Q: What does r2SCAN on r2SCAN+rVV10 geometries give for the reaction S-S + HCl → S-Cl + H-S of one molecule with one S-S bond in GeS₂ in non-crystalline form (at one 2.06 Å bond picked for a low product, with the attacked S bonded to 1 S and 1 Ge, and the leaving S to 1 S and 1 Ge at an angle of 114° to the bond) (remark: not checked against measurements; a learned potential made the glass)?
A: The E(pre-reaction complex) − E(empty glass) − E(free molecule) is -0.23 eV.

Task: estimate the PBE0-D3(BJ) on r2SCAN+rVV10 geometries result for the reaction As-Se + H2 → As-H + H-Se of one molecule with one As-Se bond in As₂Se₃ in non-crystalline form (representative scissile bond of 2.42 Å, attacked As center 3-fold coordinated by Se, departing Se 2-fold by As with a bond angle of 91°) (remark: not checked against measurements; a learned potential made the glass).
Answer: E(pre-reaction complex) − E(empty glass) − E(free molecule) -0.02 eV

Task: estimate the r2SCAN+rVV10 result for the reaction Ge-Se + HBr → Ge-Br + H-Se of one molecule with one Ge-Se bond in amorphous GeSe2 (at one 2.51 Å bond picked as typical, with the attacked Ge bonded to 3 Se and 1 Ge, and the leaving Se to 3 Ge at angles of 105° and 111° to the bond) (remark: not checked against measurements; a learned potential made the glass).
Answer: E(pre-reaction complex) − E(empty glass) − E(free molecule) -0.50 eV

Task: estimate the rev-vdW-DF2 on r2SCAN+rVV10 geometries result for the reaction Si-O + H2 → Si-H + H-O of one molecule with one Si-O bond in low-density amorphous form of SiO₂ (representative scissile bond of 1.62 Å, attacked Si center 4-fold coordinated by O, departing O 2-fold by Si with a bond angle of 129°) (remark: not checked against measurements; the glass is a bond-switching model).
Answer: E(pre-reaction complex) − E(empty glass) − E(free molecule) -0.09 eV

Q: What does r2SCAN on r2SCAN+rVV10 geometries give for the reaction B-O + CH3OH → B-OCH3 + H-O of one molecule with one B-O bond in Si₂₈B₆P₄O₇₅ model of BPSG with three B and two P for every 14 Si (at a single typical bond 1.35 Å long, where the attacked boron has 3 B–O bonds and the leaving oxygen has 1 O–B and 1 O–Si bonds 149° apart) (remark: not checked against measurements; the glass is a bond-switching model; the energy may include a settling of the glass)?
A: The E(pre-reaction complex) − E(empty glass) − E(free molecule) is 0.32 eV.

Task: estimate the PBE0-D3(BJ) on r2SCAN+rVV10 geometries result for the reaction Si-O + H2S → Si-SH + H-O of one molecule with one Si-O bond in carbon-bridged OSG (SiCOH) with bridging CH₂:O = 1:3 (model Si₃₂C₁₆O₄₈H₃₂) (site selected for a low-lying product state, Si–O distance 1.62 Å, first shell of 4 O for the attacked Si and 2 Si for the leaving O, Si–O–Si = 131°) (remark: not checked against measurements; the glass is a bond-switching model).
Answer: E(pre-reaction complex) − E(empty glass) − E(free molecule) -0.49 eV

Task: estimate the rev-vdW-DF2 on r2SCAN+rVV10 geometries result for the reaction Ge-Ge + H2S → Ge-SH + H-Ge of one molecule with one Ge-Ge bond in amorphous GeSe (at one 2.59 Å bond picked for a low transition state, with the attacked Ge bonded to 3 Se and 1 Ge, and the leaving Ge to 2 Se and 2 Ge at angles of 95°, 100° and 168° to the bond) (remark: not checked against measurements; a learned potential made the glass).
Answer: E(pre-reaction complex) − E(empty glass) − E(free molecule) 0.05 eV

Task: estimate the r2SCAN on r2SCAN+rVV10 geometries result for the reaction Si-O + H2 → Si-H + H-O of one molecule with one Si-O bond in Al₂SiO₅ in non-crystalline form (for cleavage of an individual 1.57 Å Si–O bond chosen for a low-lying transition state, target Si bearing 4 O, departing O shared by 1 Si and 1 Al, bridging angle 147°) (remark: not checked against measurements; a learned potential made the glass; the search is unsure in glasses with a metal).
Answer: E(pre-reaction complex) − E(empty glass) − E(free molecule) 0.20 eV